a (001)-oriented LiFeSn2O6 surface (#15) (film thickness 5.5 Å) was studied in HSE06 (remark: not the ground state), where its avg. NN distance rNN equals 1.928 Å, its geometric slab thickness excluding atomic radii equals 4.498 Å and its minimum distance between any two atoms equals 1.866 Å.

Within r2SCAN, the (010) surface of In4PAs3 (Cm) (4.3 Å film) is found to have an avg. NN distance rNN of 2.547 Å, a geometric slab thickness excluding atomic radii of 2.813 Å and a minimum distance between any two atoms of 2.489 Å.

a (001)-oriented TaPt2 surface (#139) (film thickness 4.2 Å) was studied in r2SCAN, where its avg. NN distance rNN equals 2.785 Å, its geometric slab thickness excluding atomic radii equals 2.841 Å and its minimum distance between any two atoms equals 2.785 Å.

a (100)-oriented ordered PbS0.25Te0.75 surface (#12) (film thickness 14.5 Å) was studied in r2SCAN, where its avg. NN distance rNN equals 2.956 Å, its geometric slab thickness excluding atomic radii equals 14.84 Å and its minimum distance between any two atoms equals 2.790 Å.

Within r2SCAN, the (11-20) surface of Cd3Hg2S2Te3 (R3m) (4.4 Å film) is found to have an avg. NN distance rNN of 2.616 Å, a geometric slab thickness excluding atomic radii of 3.059 Å and a minimum distance between any two atoms of 2.464 Å.

a (110)-oriented Ti8N3O2 surface (#12) (film thickness 15.1 Å) was studied in PBEsol, where its avg. NN distance rNN equals 2.034 Å, its geometric slab thickness excluding atomic radii equals 13.48 Å and its minimum distance between any two atoms equals 1.952 Å.

Within r2SCAN, the (100) surface of Co5Pd2 (C2/m) (8.4 Å film) is found to have an avg. NN distance rNN of 2.439 Å, a geometric slab thickness excluding atomic radii of 7.303 Å and a minimum distance between any two atoms of 2.353 Å.

Within r2SCAN, a (100)-oriented ScTiN surface (#62) (film thickness 5.3 Å) is found to have an avg. NN distance rNN of 2.095 Å, a geometric slab thickness excluding atomic radii of 4.602 Å and a minimum distance between any two atoms of 2.009 Å.

A sheet of Mo2STe3 (Pmn21) (1 layer) was studied in r2SCAN+rVV10, where its avg. NN distance rNN equals 2.564 Å, its vertical height h between the lowest and highest atoms equals 3.739 Å, its length of lattice vector a equals 3.444 Å and its lattice constant b equals 5.952 Å.

Within r2SCAN, a (010)-oriented YbPd2Si surface (#62) (film thickness 3.4 Å) is found to have an avg. NN distance rNN of 2.518 Å, a geometric slab thickness excluding atomic radii of 2.778 Å and a minimum distance between any two atoms of 2.367 Å.

a (111)-oriented Hf6Zr2N surface (#225) (film thickness 5.1 Å) was studied in r2SCAN, where its avg. NN distance rNN equals 2.332 Å, its geometric slab thickness excluding atomic radii equals 2.488 Å and its minimum distance between any two atoms equals 2.158 Å.

Within HSE06, a (10-10)-oriented Rb2LiTiCl6 surface (#164) (film thickness 12.1 Å) is found to have an avg. NN distance rNN of 2.628 Å and a geometric slab thickness excluding atomic radii of 10.12 Å.